Computed values

| Compound | Space group | Functional | Result |
|---|---|---|---|
| Na2O4Se | Fddd | r²SCAN+rVV10 | frequency of the highest optical mode at q = 0 neglecting LO–TO splitting 895 cm⁻¹; Raman shift of the strongest line from 700 to 1400 cm⁻¹ 849 cm⁻¹; absolute Raman efficiency of the dominant line in the 700–1400 cm⁻¹ window 157.9 10⁻⁹ per cm and steradian; total Raman dS/dΩ (non-LO modes, 700–1400 cm⁻¹) 208.0 10⁻⁹ per cm and steradian; integrated intensity of the strongest Raman peak between 700 and 1400 cm⁻¹ relative to the whole spectrum 55 % |
| Li2YRh2 | I4/mmm | r2SCAN | frequency of the highest optical mode at q = 0 neglecting LO–TO splitting 464 cm⁻¹; lowest optical phonon frequency 71 cm⁻¹; rms vibrational wavenumber 235 cm⁻¹ |
| Cl3KSn | R3c | r²SCAN+rVV10 | frequency of the highest optical mode at q = 0 neglecting LO–TO splitting 259 cm⁻¹; absolute Raman efficiency of the dominant line in the 120–400 cm⁻¹ window 805.4 10⁻⁹ per cm and steradian; total Raman dS/dΩ (non-LO modes, 120–400 cm⁻¹) 2609.0 10⁻⁹ per cm and steradian; integrated intensity of the strongest Raman peak between 120 and 400 cm⁻¹ relative to the whole spectrum 12 % |
| CoH5Rb2 | Cmcm | r2SCAN | frequency of the highest optical mode at q = 0 neglecting LO–TO splitting 1827 cm⁻¹; wavenumber of the most intense infrared absorption band 1126 cm⁻¹; ratio of strongest-line to total infrared intensity (I_max/I_tot) 39 %; IIR of the most intense line 3440 km/mol per formula unit; ΣI_IR/V (all modes) 69.06 km/mol per Å³ |
| LaAsO4 | I41/a | r2SCAN | frequency of the highest optical mode at q = 0 neglecting LO–TO splitting 829 cm⁻¹; Raman shift of the strongest line from 700 to 1400 cm⁻¹ 829 cm⁻¹; absolute Raman efficiency of the dominant line in the 700–1400 cm⁻¹ window 187.6 10⁻⁹ per cm and steradian; total Raman dS/dΩ (non-LO modes, 700–1400 cm⁻¹) 288.9 10⁻⁹ per cm and steradian; integrated intensity of the strongest Raman peak between 700 and 1400 cm⁻¹ relative to the whole spectrum 31 % |
| CsO3Ta | Fd-3m | r2SCAN | frequency of the highest optical mode at q = 0 neglecting LO–TO splitting 826 cm⁻¹; absolute Raman efficiency of the dominant line in the 120–400 cm⁻¹ window 78.9 10⁻⁹ per cm and steradian; total Raman dS/dΩ (non-LO modes, 120–400 cm⁻¹) 154.5 10⁻⁹ per cm and steradian; integrated intensity of the strongest Raman peak between 120 and 400 cm⁻¹ relative to the whole spectrum 29 % |
| AlClSe | Pnma | r²SCAN+rVV10 | frequency of the highest optical mode at q = 0 neglecting LO–TO splitting 553 cm⁻¹; Raman shift of the strongest line from 120 to 400 cm⁻¹ 188 cm⁻¹; absolute Raman efficiency of the dominant line in the 120–400 cm⁻¹ window 518.3 10⁻⁹ per cm and steradian; total Raman dS/dΩ (non-LO modes, 120–400 cm⁻¹) 618.6 10⁻⁹ per cm and steradian; integrated intensity of the strongest Raman peak between 120 and 400 cm⁻¹ relative to the whole spectrum 58 % |
| ErRu2P2 | I4/mmm | r2SCAN | frequency of the highest optical mode at q = 0 neglecting LO–TO splitting 443 cm⁻¹; lowest optical phonon frequency 100 cm⁻¹; rms vibrational wavenumber 248 cm⁻¹ |
| TlSb(PO4)2 | P-3 | r2SCAN | frequency of the highest optical mode at q = 0 neglecting LO–TO splitting 1267 cm⁻¹; Raman shift of the strongest line from 700 to 1400 cm⁻¹ 1267 cm⁻¹; absolute Raman efficiency of the dominant line in the 700–1400 cm⁻¹ window 177.8 10⁻⁹ per cm and steradian; total Raman dS/dΩ (non-LO modes, 700–1400 cm⁻¹) 212.5 10⁻⁹ per cm and steradian; integrated intensity of the strongest Raman peak between 700 and 1400 cm⁻¹ relative to the whole spectrum 25 % |
| ClI2Sc | C2/m | r²SCAN+rVV10 | frequency of the highest optical mode at q = 0 neglecting LO–TO splitting 307 cm⁻¹; Raman shift of the strongest line from 120 to 400 cm⁻¹ 195 cm⁻¹; absolute Raman efficiency of the dominant line in the 120–400 cm⁻¹ window 312.2 10⁻⁹ per cm and steradian; total Raman dS/dΩ (non-LO modes, 120–400 cm⁻¹) 456.4 10⁻⁹ per cm and steradian; integrated intensity of the strongest Raman peak between 120 and 400 cm⁻¹ relative to the total above 50 cm⁻¹ (LO modes excluded) 19 % |
| LaRbS2 | R-3m | r²SCAN+rVV10 | frequency of the highest optical mode at q = 0 neglecting LO–TO splitting 246 cm⁻¹; Raman shift of the strongest line from 120 to 400 cm⁻¹ 192 cm⁻¹; absolute Raman efficiency of the dominant line in the 120–400 cm⁻¹ window 310.6 10⁻⁹ per cm and steradian; total Raman dS/dΩ (non-LO modes, 120–400 cm⁻¹) 359.3 10⁻⁹ per cm and steradian; integrated intensity of the strongest Raman peak between 120 and 400 cm⁻¹ relative to the whole spectrum 86 % |
| orthorhombic GaLiS2 | - | r2SCAN | frequency of the highest optical mode at q = 0 neglecting LO–TO splitting 401 cm⁻¹; Raman shift of the strongest line from 120 to 400 cm⁻¹ 278 cm⁻¹; absolute Raman efficiency of the dominant line in the 120–400 cm⁻¹ window 399.7 10⁻⁹ per cm and steradian; total Raman dS/dΩ (non-LO modes, 120–400 cm⁻¹) 727.6 10⁻⁹ per cm and steradian; integrated intensity of the strongest Raman peak between 120 and 400 cm⁻¹ relative to the whole spectrum 53 % |
| marcasite-type P2Ru | - | r²SCAN+rVV10 | frequency of the highest optical mode at q = 0 neglecting LO–TO splitting 511 cm⁻¹; strongest Raman mode frequency 449 cm⁻¹; Raman scattering efficiency of the strongest peak above 50 cm⁻¹ 9865.3 10⁻⁹ per cm and steradian; total Raman scattering efficiency above 50 cm⁻¹ (excluding LO modes) 11901.4 10⁻⁹ per cm and steradian; contribution of the strongest Raman mode to the total peak area above 50 cm⁻¹ (without longitudinal optical modes) 83 % |
| CuLi6Si2 | P-3m1 | r2SCAN | frequency of the highest optical mode at q = 0 neglecting LO–TO splitting 446 cm⁻¹; lowest optical phonon frequency -71 cm⁻¹ |
| Cs2I6Th | Fm-3m | r²SCAN+rVV10 | frequency of the highest optical mode at q = 0 neglecting LO–TO splitting 153 cm⁻¹; Raman shift of the strongest line from 120 to 400 cm⁻¹ 142 cm⁻¹; absolute Raman efficiency of the dominant line in the 120–400 cm⁻¹ window 461.7 10⁻⁹ per cm and steradian; total Raman dS/dΩ (non-LO modes, 120–400 cm⁻¹) 461.7 10⁻⁹ per cm and steradian; integrated intensity of the strongest Raman peak between 120 and 400 cm⁻¹ relative to the whole spectrum 30 % |
| Ag2AlBS4 | Pc | r2SCAN | frequency of the highest optical mode at q = 0 neglecting LO–TO splitting 639 cm⁻¹; wavenumber of the most intense infrared absorption band 571 cm⁻¹; ratio of strongest-line to total infrared intensity (I_max/I_tot) 20 %; IIR of the most intense line 634 km/mol per formula unit; ΣI_IR/V (all modes) 21.21 km/mol per Å³ |
| Li4Al2Si | R-3m | r2SCAN | frequency of the highest optical mode at q = 0 neglecting LO–TO splitting 422 cm⁻¹; lowest optical phonon frequency 79 cm⁻¹; rms vibrational wavenumber 291 cm⁻¹ |
| BaCd2Sb2 | P-3m1 | r²SCAN+rVV10 | frequency of the highest optical mode at q = 0 neglecting LO–TO splitting 139 cm⁻¹; lowest optical phonon frequency 42 cm⁻¹; vibrational frequency of barium moving in phase with its own copies 80 cm⁻¹ |
| Br3Y | P63/mcm | r²SCAN+rVV10 | frequency of the highest optical mode at q = 0 neglecting LO–TO splitting 266 cm⁻¹; Raman shift of the strongest line from 120 to 400 cm⁻¹ 178 cm⁻¹; absolute Raman efficiency of the dominant line in the 120–400 cm⁻¹ window 203.1 10⁻⁹ per cm and steradian; total Raman dS/dΩ (non-LO modes, 120–400 cm⁻¹) 282.9 10⁻⁹ per cm and steradian; integrated intensity of the strongest Raman peak between 120 and 400 cm⁻¹ relative to the whole spectrum 50 % |
| CoNiSi4 | P4/mmm | r2SCAN | frequency of the highest optical mode at q = 0 neglecting LO–TO splitting 434 cm⁻¹; lowest optical phonon frequency 193 cm⁻¹; rms vibrational wavenumber 300 cm⁻¹ |
| AgF6Rb | R-3 | r2SCAN | frequency of the highest optical mode at q = 0 neglecting LO–TO splitting 627 cm⁻¹; strongest Raman mode frequency 546 cm⁻¹; Raman scattering efficiency of the strongest peak above 50 cm⁻¹ 799.9 10⁻⁹ per cm and steradian; total Raman scattering efficiency above 50 cm⁻¹ (excluding LO modes) 1753.9 10⁻⁹ per cm and steradian; contribution of the strongest Raman mode to the total peak area above 50 cm⁻¹ (without longitudinal optical modes) 46 % |
| B4CTiV2 | R-3m | r2SCAN | frequency of the highest optical mode at q = 0 neglecting LO–TO splitting 929 cm⁻¹; lowest optical phonon frequency 205 cm⁻¹; rms vibrational wavenumber 535 cm⁻¹ |
| Cl2Hg | R-3m | r²SCAN+D4 | frequency of the highest optical mode at q = 0 neglecting LO–TO splitting 217 cm⁻¹; strongest Raman mode frequency 64 cm⁻¹; Raman scattering efficiency of the strongest peak above 50 cm⁻¹ 3735.1 10⁻⁹ per cm and steradian; total Raman scattering efficiency above 50 cm⁻¹ (excluding LO modes) 4576.9 10⁻⁹ per cm and steradian; contribution of the strongest Raman mode to the total peak area above 50 cm⁻¹ (without longitudinal optical modes) 82 % |
| CsO4Rb2V | I-42m | r2SCAN | frequency of the highest optical mode at q = 0 neglecting LO–TO splitting 825 cm⁻¹; wavenumber of the most intense infrared absorption band 784 cm⁻¹; ratio of strongest-line to total infrared intensity (I_max/I_tot) 55 %; IIR of the most intense line 1991 km/mol per formula unit; ΣI_IR/V (all modes) 20.57 km/mol per Å³ |